We ran r2SCAN meta-GGA on a two-dimensional crystal of BiSbSeTe2 and found that its hole effective mass mh* harmonically averaged over directions is 0.531 m_0.

When ordered In0.8Al0.2P0.8Sb0.2 (Cm) is calculated with DFT (PBE), the E_f is -0.24 eV per atom.

We ran PBE+D3 on the SnCuAuAg(11-20) surface (P3m1) (4.2-Å-thick slab) (remark: doubtful: it includes the strain energy of another functional's geometry) and found that its γ_surf is 1.11 J/m².

When PtSrAs (P63/mmc) is calculated with DFT (PBE) (remark: doubtful), the density of states N(E) averaged over approximately EF ± 0.4 eV is 0.552 states/eV per atom.